First-principles data

Task: estimate the WC result for a neutral P vacancy (site 4 of 6) in GaAl4BP6 [P1] (24-atom cell, from the pure elements) (remark: doubtful: it includes the strain energy of another functional's geometry).
Answer: ΔEf 3.25 eV

Task: estimate the r2SCAN result for the (110) SnTe3 surface [P4/mmm] (18.9-Å-thick slab).
Answer: average nearest-neighbor distance 3.016 Å, separation of the film's two opposite outermost atomic planes 15.98 Å and smallest interatomic separation 2.974 Å

Q: What does OFR2 give for Vac_O^{0} (site 1 of 6) in Ta2NbVO10 [Amm2] (28-atom cell, μi = μi(pure element)) (remark: doubtful: it includes the strain energy of another functional's geometry)?
A: The ΔEf is 4.19 eV.

Q: What does r2SCAN give for Mg3ScZn8 [P3m1]?
A: The a is 5.151 Å and the cell length c is 8.426 Å.

Task: estimate the r2SCAN+D3(BJ) result for an ultrathin sheet of HfZr2S3Se3 [R3] (2L).
Answer: electron band mass 0.47 mₑ

Q: What does optB88-vdW give for V_Sr^{0} (9-fold site) in Sr3Pd2As3 [P21/m] (32-atom cell, μi = μi(pure element)) (remark: doubtful: it includes the strain energy of another functional's geometry)?
A: The ΔEf is 3.47 eV.

Q: What does HSE06 give for the (11-20) LaHfGe3 surface [P63/mmc] (9.6-Å-thick slab)?
A: The theoretical VBM–CBM gap is 0.00 eV.

Task: estimate the LDA result for the (001) Ti2NbSn surface [Cmcm] (9.4-Å-thick slab).
Answer: electron work function 4.26 eV